{"compound": "monoclinic Si8W3Zr", "space_group": "Cm", "method": "DFT-PBEsol", "average of the 10 shortest interatomic distances from the W site [Å]": 2.651}